First-principles data

1. CoIr2S4 [Fd-3m], double counting: following, bands: r2scan, kelvin: 600, wavelength: 633: r2SCAN+DMFT at 600 K with no U on the anions reflectance at 633 nm by DMFT 34 %, absorption coefficient at 633 nm by DMFT 19.8 per μm, photon energy at which an insulator's absorption reaches 5 per μm by DMFT 1.1 eV, solar absorptance of an insulator's 200 nm film by DMFT 79 %